According to r2SCAN, an O atom (neighbours In at 2.09 Å (which has 4 O), In at 2.11 Å (5 O), Zn at 2.16 Å (4 O), In at 2.25 Å (6 O); 3.73 Å from the defect) at an O vacancy holding one H (charge 0; as H on metal; the missing O was bonded to 1 In and 2 Zn; nearest metals Zn at 1.8 Å, Zn at 1.8 Å, In at 2.6 Å, Ga at 3.3 Å and Ga at 3.7 Å) in amorphous indium gallium zinc oxide with an atomic ratio of In:Ga:Zn = 1:2:1 (remark: not checked against measurements; a learned potential made the glass; this form is never the stable one in HSE06) has a ¹⁷O isotropic hyperfine coupling constant of -59.9 MHz, a ¹⁷O hyperfine coupling A$_{xx}$ (smallest-magnitude principal value) of -47.2 MHz, an intermediate-magnitude principal value of the ¹⁷O hyperfine tensor of -47.4 MHz and a ¹⁷O hyperfine tensor eigenvalue of greatest magnitude of -85.0 MHz.